Computed values

Formula & Space group & Case & Functional & Remark & Result \\
\hline
Si & - & Fe in an interstitial position neighboring H in an interstitial position, charge +2, spin 3/2, about Cs symmetry, nucleus: H with 2 Si at 1.59 to 1.60 Å, part of the defect, 3.39 Å from the atom with the most spin & HSE06 & - & weakest principal component of the ¹H hyperfine interaction -2.05 MHz; median-magnitude eigenvalue of A(¹H) -2.48 MHz; ¹H A-tensor principal component of greatest magnitude 2.77 MHz \\
an isolated pair of neutral Ni and Sn atoms & - & lowest electronic state found, spin-unrestricted & scalar-relativistic Hartree-Fock & unlike r2SCAN's & twice the total spin projection (2S_z) at 1.5 Å 4; twice the total spin projection (2S_z) at 1.6 Å 4; twice the total spin projection (2S_z) at 1.8 Å 4 \\
sodium–cesium neutral-atom pair in isolation & - & lowest state found, E(AB) − E(A) − E(B) & scalar-relativistic Hartree-Fock & not checked against measurements & interaction energy ΔE_int at 0.6 Å 692.8 eV; interaction energy ΔE_int at 0.7 Å 432.0 eV; interaction energy ΔE_int at 0.8 Å 269.0 eV; interaction energy ΔE_int at 0.9 Å 170.7 eV; interaction energy ΔE_int at 1 Å 112.5 eV; interaction energy ΔE_int at 1.1 Å 77.28 eV \\
amorphous SiBCN with 8% H (modelled as Si28B24N54C8H10) & - & reaction Si-C + HBr → Si-Br + H-C of one molecule with one Si-C bond, at one 1.93 Å bond picked for a low transition state, with the attacked Si bonded to 3 N and 1 C, and the leaving C to 2 B and 2 Si at angles of 95°, 112° and 129° to the bond, in the product & r2SCAN+rVV10 & the glass is a bond-switching model & distance between the attacked Si and the leaving C 3.00 angstrom; distance from the molecule-derived Br to the attacked Si site 2.27 angstrom; distance of the transferred hydrogen atom from the molecule's bromine atom 2.48 angstrom; r(leaving C···transferred H) 1.10 angstrom \\
gas-phase reaction Si(CH3)3(N(CH3)2) + B(OH)(OSiH3)2 → Si(CH3)3(OB(OSiH3)2) + HN(CH3)2 & - & second reactant: a molecular model of boron's hydroxyl; surface modeled: silica & ωB97M-V//ωB97X-D3(BJ) & not checked against measurements; part of the path wasn't followed, so the barrier may be higher & enthalpy barrier at 298 K with respect to the free reactants on the singlet potential energy surface 36.3 kJ mol⁻¹ \\
amorphous Si3N4 functionalized with NH2 (4.3/nm²) and NH (4.3/nm²) & - & etch step (*N)3Si(NH2) + HCl(g) → (*N)3SiCl + NH3(g) (HCl replacing NH2), Si center with Si-N distances of 1.73, 1.73, 1.79 and 1.79 Å before reaction, 1.73 Å bond cleaved, 1.16 nm² simulation cell & r2SCAN+rVV10 & one patch of a glass that a learned potential made; one site of one small amorphous model; the saddle covers only a later part of the step; the surface is metastable, as it has a lower form; so low a frequency is only rough & lower bound for the imaginary wavenumber at the transition state 123 cm-1 \\
amorphous InGaZnO4 of low density (4.75 g/cm³) & - & O atom (bonded to 1 In, 1 Ga and 1 Zn; 3.53 Å from the defect) at interstitial H (charge -1; as a hydroxyl; nearest metals Zn at 2.6 Å, Zn at 2.6 Å, In at 2.7 Å, Ga at 2.8 Å and Ga at 3.1 Å) & r²SCAN & not checked against measurements; a learned potential made the glass; metals trap two of the electrons, and in HSE06 such forms are almost never as stable as charge +1; without the cell's charged background, about 0.2 eV higher per unit of positive charge; with the core hole its sign may differ & initial-state chemical shift of the O 1s binding energy from its mean in the defect-free film -0.13 eV; O 1s binding energy shift without final-state effects, relative to the same atom in the absence of the defect 0.15 eV \\
MoN & Pnma, No. 62 & H bound to the Mo vacancy & PBEsol on rescaled r2SCAN geometries & not checked against measurements & log₁₀ cv for 50% H trapping at 100 °C (cv in vacancies per host atom) -20.1; log₁₀ cv for 50% H trapping at 400 °C (cv in vacancies per host atom) -11.4; log₁₀ cv for 50% H trapping at 800 °C (cv in vacancies per host atom) -7.3 \\
second transition state in the aqueous cleavage of the Si-Si bond of SiH2(OH)-Si(SiH3)2GeH3 (a cluster model of SiGe) by F⁻ & - & 3 further explicit waters, etchant at 1 mol/L, associative path; at this point: Si-Si breaks & ωB97M-V/SMD//B3LYP-D4 & the vibrations don't confirm a saddle & Si-Si WBO (bond to leaving group) 0.59; intrinsic atomic orbital partial charge on the central silicon atom 1.19 e; net atomic charge of the leaving Si from IAO population analysis -0.31 e \\
step in which adsorbed Ru(CH3)Cl(CO)3 and adsorbed H react to give adsorbed RuCl(CO)3 and adsorbed CH4 on Ru(0001) & - & - & r2SCAN+rVV10//rev-vdW-DF2 & this method puts whole depositions too far uphill & energy of reaction with all species adsorbed separately -0.29 eV \\
amorphous In-Ga-Zn-O (In:Ga:Zn = 10:1:1) & - & O atom (neighbours Ga at 1.85 Å (which has 4 O), In at 2.04 Å (5 O), In at 2.22 Å (5 O); 2.87 Å from the defect) at an O vacancy (charge +2; the missing O was bonded to 3 In; nearest metals In at 2.3 Å, In at 2.5 Å, In at 3.0 Å, In at 3.2 Å and In at 3.5 Å) & r2SCAN with a full core hole & such values missed their lab check; a learned potential made the glass & shift in the O K-edge absorption threshold with respect to the same atom without the defect -0.49 eV; O K-edge absorption centroid shift relative to the same atom without the defect 0.03 eV \\
MoOBr4 → MoBr4 + O (gas phase) & - & - & r2SCAN-D4//ωB97X-D3(BJ) & not checked against measurements & bond dissociation energy D_0 4.87 eV \\
MoCl5 on Mo(110) with 10.7 preadsorbed NH per nm² & - & simulation cell of 1.12 nm² in the surface plane & RPBE//rev-vdW-DF2 & the same calculation in rev-vdW-DF2 missed its lab check on clean surfaces; the layer rearranges into a higher form than its reference, and a lower one may exist; an adsorbed state may be short-lived; it may split as it lands & adsorption energy relative to that on the clean surface (positive = destabilized) 3.27 eV \\
amorphous In-Ga-Zn-O (In:Ga:Zn = 2:1:1) & - & O atom (bonded to 2 In, 1 Ga and 1 Zn; 3.60 Å from the defect) at an O vacancy (charge +2; the missing O was bonded to 2 In, 1 Ga and 1 Zn; nearest metals Zn at 2.2 Å, Ga at 2.4 Å, In at 2.4 Å, In at 2.6 Å and Zn at 3.5 Å) & LAK on r2SCAN geometries & such values missed their lab check; a learned potential made the glass; the sign means little, as η is near 1 & ¹⁷O C_Q -2.00 MHz \\
(2×1) phase of Cl-covered Ge(001) & - & reaction H2(g) + Cl* → H* + HCl(g) (exchange with a surface group; the two bonds swap partners) at a surface Sn atom next to Ge, 2.56 nm² slab cell & RPBE//r2SCAN+rVV10 & not checked against measurements & surface reaction barrier from the adsorbed reactant, E_act 1.68 eV; transition-state energy relative to the separated reactants 1.72 eV; ΔE‡_rev (adsorbed products) 1.07 eV; effective energy barrier including the desorption step (largest climb from any state to any later state) 1.72 eV \\
N on O's site in amorphous In-Ga-Zn oxide (In:Ga:Zn = 3:2:1) & - & at an O site originally bonded to Ga at 1.85 Å, Ga at 1.97 Å, In at 2.25 Å, In at 2.63 Å & HSE06 (relaxed in HSE06) & a learned potential made the glass; not checked against measurements, and a related check on crystals missed; the RPA puts such levels lower in energy; one site in one model; includes a lasting rearrangement of the glass & transition level (+1/-1) below Ec 1.32 eV \\